Crystal; Symmetry; System; Method; Result
ordered ZrIn0.5Al0.5; I-4m2, tetragonal; -; DFT (r2SCAN); "in-plane ρλ product 35.82 10⁻¹⁶ Ω m²; bulk resistivity × MFP, c direction 20.50 10⁻¹⁶ Ω m²"
In3La; I4/mmm, tetragonal; -; DFT (r2SCAN); "in-plane ρλ product 13.12 10⁻¹⁶ Ω m²; bulk resistivity × MFP, c direction 11.06 10⁻¹⁶ Ω m²"
Ni2CuAl; I-4m2; -; r2SCAN+rVV10; "in-plane ρλ product 11.86 10⁻¹⁶ Ω m²; bulk resistivity × MFP, c direction 5.800 10⁻¹⁶ Ω m²"
CuNiTi; I4mm, tetragonal; -; DFT-LDA; "in-plane ρλ product 12.13 10⁻¹⁶ Ω m²; bulk resistivity × MFP, c direction 16.10 10⁻¹⁶ Ω m²"
Ge2Ta; I4/mmm, tetragonal; in the unit cell of MoGe2; DFT (r2SCAN); "in-plane ρλ product 11.90 10⁻¹⁶ Ω m²; bulk resistivity × MFP, c direction 17.06 10⁻¹⁶ Ω m²"
RhNi2Zn3; P4/mmm; -; DFT (PBEsol); "in-plane ρλ product 10.66 10⁻¹⁶ Ω m²; bulk resistivity × MFP, c direction 20.56 10⁻¹⁶ Ω m²; ν (Hill average) 0.339"
SrMgAl; P4/nmm; -; DFT (PBEsol); "in-plane ρλ product 13.96 10⁻¹⁶ Ω m²; bulk resistivity × MFP, c direction 55.24 10⁻¹⁶ Ω m²; ν (Hill average) 0.263; isotropic aggregate VP 4.658 km/s; polycrystalline shear wave velocity 2.644 km/s; elastic-constant Debye temperature TD 285.9 K"
MgNbZn2; P4/mmm, tetragonal; in the unit cell of NbZn2Al; DFT (r2SCAN); "in-plane ρλ product 13.49 10⁻¹⁶ Ω m²; bulk resistivity × MFP, c direction 19.63 10⁻¹⁶ Ω m²"
Pd3Pt; P-6m2, hexagonal; -; DFT (r2SCAN); "in-plane ρλ product 4.045 10⁻¹⁶ Ω m²; bulk resistivity × MFP, c direction 8.371 10⁻¹⁶ Ω m²"
CuHfMoTi; P4mm, tetragonal; -; DFT (r2SCAN); "in-plane ρλ product 8.754 10⁻¹⁶ Ω m²; bulk resistivity × MFP, c direction 10.80 10⁻¹⁶ Ω m²"
CuMoRu; I4mm, tetragonal; -; DFT (PBEsol); "in-plane ρλ product 9.796 10⁻¹⁶ Ω m²; bulk resistivity × MFP, c direction 13.77 10⁻¹⁶ Ω m²"
CuRhSi2Zr; I-4m2, tetragonal; -; DFT (PBEsol); "in-plane ρλ product 16.61 10⁻¹⁶ Ω m²; bulk resistivity × MFP, c direction 15.88 10⁻¹⁶ Ω m²; ν (Hill average) 0.316; isotropic aggregate VP 6.279 km/s; polycrystalline shear wave velocity 3.257 km/s; elastic-constant Debye temperature TD 445.1 K"